DFT results

formula; space group; case; method; remark; result
Lu2YFr3S6; #12; at 4 GPa; PET-MAD-S 1.6 (machine-learned potential); -; volume per atom 27.0 Å³ per atom
Se; #152; -; r²SCAN; doubtful: it relaxed to a cell whose proportions differ from the given one's by over 8%; lowest ω_opt(Γ) (< 0 if imaginary) 92.63 1/cm
Pt4Pd; #12; -; r²SCAN; -; "mass density 19.33 g/cm3; average nearest-neighbor distance 2.762 Å; cell parameter a 9.236 Å; b-axis lattice constant 2.781 Å; unit-cell parameter c 6.811 Å; β (conventional cell) 119.4 deg"
ordered Si0.5Sn0.5; #82; -0.8% biaxial strain in the (001) plane; GLLB-SC; -; effective mass of electrons 0.26 m₀
CuMg7O8; #166; at 5 GPa; r²SCAN; -; "DOS near EF (about ±0.4 eV) 0.161 states/eV per atom; spin polarization near the Fermi level -99.98 %; maximum spin magnetic moment on a single atom 0.648 Bohr magnetons"
ordered Cd0.2Zn0.8Se0.6Te0.4; #8; -; MACE-MPA-0 (machine-learned potential); without LO-TO splitting; top zone-centre optical mode 198 1/cm
Pt3TcO6; #65; -3% biaxial strain in the (010) plane; r²SCAN; -; "distance from O to its farthest first-shell neighbor 2.566 Å; (010) out-of-plane strain 3.258 %"
TiSn2S4Se2; Cm; -; r2SCAN+D3(BJ); -; effective mass of electrons 0.77 m₀
AlNi2Mg; #194; -; MACE-MPA-0 (machine-learned potential); without LO-TO splitting; top zone-centre optical mode 330 1/cm
GaCo9Sc2; #123; -; PBEsol; -; "DOS near EF (about ±0.4 eV) 1.368 states/eV per atom; spin polarization near the Fermi level -68.77 %; G_Hill 49.84 GPa; Young's modulus (Voigt–Reuss–Hill average) 136.9 GPa; elastic stiffness constant C11 222.4 GPa; elastic stiffness constant C12 145.5 GPa"
ordered MgNi5As1.5P0.5; #5; +3% biaxial strain in the (010) plane; r²SCAN; -; "cell parameter a 7.673 Å; b-axis lattice constant 8.662 Å; unit-cell parameter c 7.218 Å; mass density 6.995 g/cm3; average nearest-neighbor distance 2.310 Å; distance from nickel to the closest atom in its first coordination shell 2.162 Å"
CuPt6Fe; #123; -; EAM (force field); -; bulk elastic modulus 269 GPa